Simulation summary

According to r2SCAN+rVV10, a surface Ru atom (bonded to O and 9 Ru, and to Mo of the adsorbate; 1.1 Å below the adsorbate-free surface's top heavy atom) beside intact adsorbed Mo(C6H6)2 on Ru(0001) surface with a 1/4 ML p(2×2) oxygen adlayer in hcp hollow sites (adsorbed at a surface density of 0.99 × 10¹⁴ per cm²) (remark: partly dissociated, with a bond stretched by over 18%; at best metastable, as a reacted form is lower; a bond of the surface opens) has a d_Ru-O of 2.08 Å, a shortest Ru-Ru bond distance of 2.53 Å, a largest bonded Ru–Ru distance of 2.93 Å and a bond length between surface Ru and adsorbate Mo of 2.59 Å.